DFT results

- HfZr$_{2}$SSe$_{5}$ [P3m1, trigonal], Br at the Se position (site 3 of 5), 1 out of 20: SevenNet-l3i5 (machine-learned potential) (remark: doubtful: it includes the strain energy of another functional's geometry) ΔE$_{sub}$ -0.3 eV
- BaCa$_{2}$MgSi$_{2}$O$_{8}$ [P-3, trigonal], Fe at the Si position, 1 out of 6: DFT-HSE06 (remark: doubtful: it includes the strain energy of another functional's geometry) ΔE$_{sub}$ 6.6 eV
- Cu$_{5}$ZnO$_{8}$ [I-4m2, tetragonal], Cd at the Cu position (4-fold site), 1 out of 10: DFT-r2SCAN (remark: doubtful: it includes the strain energy of another functional's geometry) ΔE$_{sub}$ -1.0 eV
- gamma-molybdenum monocarbide [P-6m2, hexagonal], Li at the Mo position, 1 out of 18: DFT-r2SCAN ΔE$_{sub}$ 3.7 eV
- TaSiTe [P4/nmm, tetragonal], Br at the Te position, 1 out of 8: rVV10 ΔE$_{sub}$ 0.0 eV
- Mg$_{7}$ZnO$_{8}$ [Cm, monoclinic], F at the O position (site 3 of 8), 1 out of 32: DFT-r2SCAN ΔE$_{sub}$ 1.1 eV
- hafnium gold nitride Hf2AuN [P63/mmc], In_Au, substituted fraction x = 1/8: r²SCAN+D3(BJ)-ATM+SOC (remark: doubtful: it includes the strain energy of another functional's geometry) ΔE$_{sub}$ 0.2 eV
- CdZn$_{3}$S$_{2}$Te$_{2}$ [P-4m2, tetragonal], Cl at the S position, 1 out of 8: DFT-HSE06 (remark: doubtful: it includes the strain energy of another functional's geometry) ΔE$_{sub}$ 1.5 eV
- alpha-PbO2-type tin(IV) oxide [Pbcn, orthorhombic], Ag at the Sn position, 1 out of 8: DFT-r2SCAN ΔE$_{sub}$ 7.2 eV
- Sr$_{2}$CaAu [Cmcm, orthorhombic], Y at the Ca position, 1 out of 6: OFR2 ΔE$_{sub}$ 0.4 eV
- HfPt$_{2}$NiSi$_{4}$ [Pm, monoclinic], Al at the Si position (next to 2 Ni), 1 out of 16: r²SCAN+SOC (remark: doubtful: it includes the strain energy of another functional's geometry) ΔE$_{sub}$ -0.4 eV
- In3Ga4P5As2 [R3m], Zn substituting for Ga (site 3 of 4), 1 in 12: MACE-MPA-0 (machine-learned potential) ΔE$_{sub}$ 0.2 eV
- cubic SrTiO3 [Pm-3m], Rh substituting for Sr, 1 in 8: N12 (remark: doubtful: it includes the strain energy of another functional's geometry) ΔE$_{sub}$ 9.4 eV
- BaCu$_{6}$SeTe$_{6}$ [P2, monoclinic], Sb at the Te position (site 2 of 4), 1 out of 12: DFT-HSE06 (remark: doubtful: it includes the strain energy of another functional's geometry) ΔE$_{sub}$ 1.0 eV
- MgCdZn2Se4 [Cm], As substituting for Se (next to 1 Cd, 1 Mg and 2 Zn), 1 in 16: MACE-MPA-0 (machine-learned potential) ΔE$_{sub}$ 1.5 eV
- Cd$_{6}$ZnS$_{2}$Se$_{5}$ [R3m, rhombohedral], In at the Cd position (site 1 of 6), 1 out of 24: DFT-PBEsol ΔE$_{sub}$ 0.7 eV
- CdZn$_{2}$S$_{3}$ [Imm2, orthorhombic], Ga at the Cd position, 1 out of 5: r²SCAN+D3(BJ) ΔE$_{sub}$ 1.5 eV
- MgCu$_{2}$SiSTe$_{3}$ [Cm, monoclinic], Bi at the Te position (site 1 of 2), 1 out of 12: vdW-DF-cx (remark: doubtful: it includes the strain energy of another functional's geometry) ΔE$_{sub}$ 1.4 eV
- SrCa$_{2}$Cu$_{2}$ [P4/mbm, tetragonal], Hf at the Sr position, 1 out of 6: SevenNet-l3i5 (machine-learned potential) ΔE$_{sub}$ 1.2 eV
- In5Ga2As7 [Cm], Sn substituting for Ga (site 1 of 2), 1 in 6: MACE-MPA-0 (machine-learned potential) ΔE$_{sub}$ 0.8 eV
- SrY$_{2}$S$_{3}$ [P-3m1, trigonal], P at the S position (next to 6 Y), 1 out of 12: vdW-DF3-opt2 (remark: doubtful: it includes the strain energy of another functional's geometry) ΔE$_{sub}$ 0.7 eV
- MgRhF$_{6}$ [R-3, rhombohedral], Sb at the Rh position, 1 out of 4: DFT-r2SCAN (remark: doubtful) ΔE$_{sub}$ -4.6 eV
- pentamolybdenum trisilicide [C2/c, monoclinic], Au at the Mo position (6-fold site), 1 out of 20: DFT-HSE06 ΔE$_{sub}$ 2.5 eV
- orthorhombic magnesium germanium nitride, Be at the Ge position, 1 out of 8: mBEEF (remark: doubtful: it includes the strain energy of another functional's geometry) ΔE$_{sub}$ 2.9 eV
- barium lanthanum ruthenium oxide Ba2LaRuO6 [P-1], Y_Ba, substituted fraction x = 1/6: r²SCAN+rVV10 (remark: not the ground state; doubtful: it includes the strain energy of another functional's geometry) ΔE$_{sub}$ -0.6 eV
- PdAu2Cu4Sn5 [P3m1], Mn substituting for Cu (site 1 of 4), 1 in 12: DFT-HSE06 (remark: doubtful) ΔE$_{sub}$ 0.2 eV
- Mn$_{2}$RhGa [F-43m, cubic], Sn at the Ga position, 1 out of 8: DFT-PBEsol (remark: not the ground state) ΔE$_{sub}$ 0.4 eV
- CaLa2CSn [P2/m], Ga substituting for Sn, 1 in 6: DFT-PBEsol ΔE$_{sub}$ 1.5 eV
- Ag$_{5}$Cu$_{3}$ [Pmm2, orthorhombic], Au at the Cu position (site 2 of 2), 1 out of 12: DFT-PBEsol ΔE$_{sub}$ -0.2 eV
- Sr$_{2}$CaWN$_{4}$ [Pmn2$_{1}$, orthorhombic], Nb at the W position, 1 out of 4: r²SCAN+D3(BJ) ΔE$_{sub}$ 1.1 eV
- ZrGeO4 [C2/c], Ru substituting for Zr, 1 in 4: WC (remark: doubtful: it includes the strain energy of another functional's geometry) ΔE$_{sub}$ 10.3 eV
- Si5GeSn4 [C2], Ga substituting for Si (site 5 of 5), 1 in 15: DFT-PBEsol ΔE$_{sub}$ 0.0 eV